First-principles data

Al2Cu (I4/mcm, no. 140), Ga(Al)
functional: RPBE on r²SCAN geometries
remark: not checked against measurements
Ga impurity formation energy, referenced to bulk Ga and bulk Al: 0.17 eV

Nb (Im-3m, no. 229), N(i), most favorable site, N 6-fold coordinated to Nb, μ_N referenced to NH3 consumed and H2 formed
functional: PBEsol on rescaled r²SCAN geometries
remark: the same calculation in r2SCAN missed its lab check on heats of solution
E_sol (no ZPE): -1.53 eV
heat of solution with the ZPE correction calculated in r2SCAN: -1.95 eV

TiSi2 (Fddd, no. 70), Zn(Si), rich conditions defined by equilibrium with the elemental solids or by vacancy formation energies falling to zero, other intermetallic or compound phases disregarded
functional: r2SCAN
remark: not checked against measurements
dissolution energy of Zn from bulk Zn (Ti-rich): 0.27 eV
dissolution energy of Zn from bulk Zn (Si-rich): 1.07 eV

Nb2N (P-31m, no. 162), Si(Nb)
functional: RPBE on r²SCAN geometries
remark: not checked against measurements
Si impurity formation energy, referenced to bulk Si and bulk Nb: 2.53 eV

non-crystalline SiC hydrogenated to 42 at.% H (cell formula Si40C44H60), one NO molecule, lowest-energy site in one cell, centered 2.39 Å from the nearest atom of the pristine glass, shortest contact O–H 2.42 Å
functional: r²SCAN+rVV10
remark: not checked against measurements; the glass is a bond-switching model; the search can miss sites where the gas takes an electron or reacts
E(host + dissolved gas) − E(host) − E(free gas): -0.23 eV
ZPE correction to E_sol: 0.03 eV

organosilicate glass (SiCOH) with one methyl group to each Si (modelled as Si22C22O33H66), one HF molecule, at one cell's lowest site, centred 2 Å from the nearest atom of the undisturbed glass, closest contact H to O 1.60 Å
functional: r²SCAN on r²SCAN+rVV10 geometries
remark: not checked against measurements; the glass is a bond-switching model
E(host + dissolved gas) − E(host) − E(free gas): -0.44 eV

interstitially incorporated Ge in amorphous Si3N4, net charge +1, Fermi energy at midgap, cell average over ground-state sites
functional: PBEsol on r²SCAN geometries
remark: not checked against measurements; a learned potential made the glass; the guest binds to a flaw of the glass in some cells; charge or spin leaves the guest in some cells
solution energy referenced to bulk Ge: 2.22 eV
solution energy relative to a free Ge atom: -1.93 eV

NiAl (Pm-3m), P trapped at a vacancy of Al, P next to 8 Ni and 6 Al, including the vacancy's formation, P taken from P2 gas, removed Al referred to the pure element
functional: PBEsol on rescaled r²SCAN geometries
remark: not checked against measurements
E_sol (no ZPE): -0.34 eV
heat of solution with the ZPE correction calculated in r2SCAN: -0.32 eV

TaTiN2 (I41/amd, no. 141), Al(i), alloy with an ordered atomic arrangement
functional: PBEsol on r²SCAN geometries
remark: not checked against measurements
solution energy of Al relative to bulk Al: 8.29 eV

interstitially incorporated Rh in amorphous SiO2, net charge +3, Fermi energy at midgap, cell average over ground-state sites
functional: r2SCAN
remark: not checked against measurements; a learned potential made the glass
solution energy referenced to bulk Rh: 10.42 eV
solution energy relative to a free Rh atom: 5.01 eV

Al3Ti (I4/mmm, no. 139), Mg(Ti), rich conditions defined by equilibrium with the elemental solids or by vacancy formation energies falling to zero, other intermetallic or compound phases disregarded
functional: r2SCAN
remark: not checked against measurements
dissolution energy of Mg from bulk Mg (Ti-rich): 2.17 eV
dissolution energy of Mg from bulk Mg (Al-rich): 0.43 eV

NbN (P-6m2), interstitial W
functional: optB86b-vdW on r²SCAN geometries
remark: not checked against measurements
solution energy of W relative to bulk W: 12.25 eV

Ta2AlC (P63/mmc), W on Ta's site
functional: RPBE on r²SCAN geometries
remark: not checked against measurements
W impurity formation energy, referenced to bulk W and bulk Ta: 1.06 eV

AlN in non-crystalline form, one He atom, lowest-energy site in one cell, centered 2.29 Å from the nearest atom of the pristine glass, shortest contact He–Al 2.34 Å
functional: r²SCAN on r²SCAN+rVV10 geometries
remark: not checked against measurements; a learned potential made the glass
E(host + dissolved gas) − E(host) − E(free gas): 0.60 eV

NiSi (Pnma), Sn on Si's site
functional: PBEsol on r²SCAN geometries
remark: not checked against measurements
Sn impurity formation energy, referenced to bulk Sn and bulk Si: 1.43 eV

interstitially incorporated Co in amorphous Si2N2O, net charge +1, Fermi energy at midgap, cell average over ground-state sites
functional: r2SCAN
remark: not checked against measurements; a learned potential made the glass; the guest binds to a flaw of the glass in some cells
solution energy referenced to bulk Co: 2.11 eV
solution energy relative to a free Co atom: -2.52 eV

interstitially incorporated Rh in amorphous W50Si20N30, relaxation started from the biggest holes in the network, averaged over sites
functional: r2SCAN
remark: not checked against measurements; a learned potential made the glass
solution energy referenced to bulk Rh: 0.11 eV

interstitially incorporated W in amorphous Ti42C17N41, relaxation started from the biggest holes in the network, averaged over sites
functional: RPBE on r²SCAN geometries
remark: not checked against measurements; a learned potential made the glass; the glass settled further at some sites
solution energy referenced to bulk W: 1.13 eV

HfAl2O5 in non-crystalline form, one H2O molecule, lowest-energy site in one cell, centered 2.1 Å from the nearest atom of the pristine glass, shortest contact H–O 1.38 Å
functional: rev-vdW-DF2 on r²SCAN+rVV10 geometries
remark: not checked against measurements; a learned potential made the glass; bonds of the glass change; for the intact gas, which may also react with the glass
E(host + dissolved gas) − E(host) − E(free gas): -0.16 eV

WC (P-6m2), Co on W's site, rich limits set by the pure elements or spontaneous vacancies, ignoring other compounds
functional: r2SCAN
remark: not checked against measurements
dissolution energy of Co from bulk Co (W-rich): 3.02 eV
dissolution energy of Co from bulk Co (C-rich): 2.56 eV

H-free amorphous silicon oxycarbide with 9 at.% C (Si42C10O64 model), one He atom, lowest-energy site in one cell, centered 3.01 Å from the nearest atom of the pristine glass, shortest contact He–O 3.01 Å
functional: PBE0-D3(BJ) on r²SCAN+rVV10 geometries
remark: not checked against measurements; the glass is a bond-switching model
E(host + dissolved gas) − E(host) − E(free gas): -0.05 eV

TaSi2 (P6222, no. 180), F bound to the Ta vacancy, F uptake from HF with H2 evolution, at a site bordered by 2 Si, counting the cost of creating the vacancy by moving one Ta to its elemental phase
functional: r²SCAN+rVV10 on rescaled r²SCAN geometries
remark: not checked against measurements
E_sol (no ZPE): 4.72 eV
heat of solution with the ZPE correction calculated in r2SCAN: 4.66 eV

interstitially incorporated Cu in amorphous Hf2Si2O5N2, q = 0, ensemble mean over amorphous models, lowest-energy site in each
functional: r2SCAN
remark: not checked against measurements; a learned potential made the glass; charge or spin leaves the guest in some cells
solution energy referenced to bulk Cu: 2.00 eV
solution energy relative to a free Cu atom: -1.90 eV

a-SiO2 after densification, one Ar atom, lowest-energy site in one cell, centered 2.43 Å from the nearest atom of the pristine glass, shortest contact Ar–O 2.75 Å
functional: r²SCAN on r²SCAN+rVV10 geometries
remark: not checked against measurements; the glass is a bond-switching model
E(host + dissolved gas) − E(host) − E(free gas): 0.53 eV